DFT results

LiAlSe2 (P-3m1) was studied in SCAN+rVV10, where its reciprocal of the direction-averaged inverse hole effective mass equals 0.487 m0.
Within DFT (r2SCAN), NiGa (Cmcm) (on the lattice of NbGa) (remark: without LO-TO splitting) is found to have a maximum zone-center phonon frequency (no LO-TO splitting) of 176 cm⁻¹.
Within DFT (r2SCAN), ZrTiAu (I4mm) is found to have a mean atomic volume of 19.0 Å³ per atom.
MoIr7 (Fm-3m) was studied in DFT (r2SCAN), where its intrinsic resistivity at 300 K equals 7.9 μΩ·cm.
SrCaS4 (P2/c) was studied in HSEsol (remark: without LO-TO splitting), where its maximum zone-center phonon frequency (no LO-TO splitting) equals 494 cm⁻¹.
Within DFT (PBEsol), W2Rh2CuAl3 (P4mm) (on the lattice of W2Ag2CuAl3) is found to have a basal-plane resistivity due to electron-phonon scattering at 300 K of 45.11 μΩ·cm, a phonon-limited resistivity along the c axis at 300 K of 130.2 μΩ·cm, an electron-phonon coupling parameter of 0.381 and an average distance an electron travels between collisions at 300 K of 3.803 nm.
HfAg5 (P4/mmm) (+2% biaxial strain in the (001) plane) was studied in r2SCAN+SOC, where its D(E) averaged from about 0.2 eV below to about 0.2 eV above E_F equals 0.572 states/eV per atom and its average in-plane stress (σ_xx + σ_yy)/2 (tensile > 0) equals 1.113 GPa.
Within DFT (r2SCAN), Sr2Cu2Zn (Immm) is found to have an E_f of -0.10 eV per atom.
La2Pt2O3N (Fmmm) was studied in DFT (r2SCAN), where its D(E) averaged from about 0.2 eV below to about 0.2 eV above E_F equals 0.199 states/eV per atom.
ScPt2Ga (P63/mmc) was studied in DFT (PBEsol), where its min. optical phonon freq. at Γ (imag. as negative) equals 58.82 cm⁻¹, its basal-plane resistivity due to electron-phonon scattering at 300 K equals 22.05 μΩ·cm, its phonon-limited resistivity along the c axis at 300 K equals 40.59 μΩ·cm, its electron-phonon coupling parameter equals 0.476 and its average distance an electron travels between collisions at 300 K equals 5.490 nm.
Within DFT (r2SCAN), Sc3AlGeO8 (Cm) is found to have an ε(0) of 13.7.
Within hybrid DFT (HSE06), ScTlGeBr6 (P312) is found to have a computed band-gap energy of 3.61 eV.